DFT results

Compound  Symmetry  System  Functional  Ionization energy [eV]
calcium peroxide  Immm  (0 0 1) surface plane, 9.1 Å thin film  HSEsol  4.9
strontium digermanide  R-3m  (11-20) surface plane, 8.2 Å thin film  optPBE-vdW  3.4
CaAl2Se4  I422  (1 0 0) surface plane, 3.7 Å thin film  PBEsol  6.0
CdZn4Se4Te  Imm2  (0 1 0) surface plane, 4.1 Å thin film  EV93  4.7
Sr2OsH6  Fm-3m  (1 1 0) surface plane, 8.0 Å thin film  AM05  3.4
marrite (AgPbAsS3)  -  (0 0 1) surface plane, 10.9 Å thin film  PBEsol  5.4
Tl2HfSe3  P21/m  (0 1 0) surface plane, 4.0 Å thin film  EV93  5.1
MgCdSSe  Pm  (010) surface, 18.7 Å film  mBEEF  6.5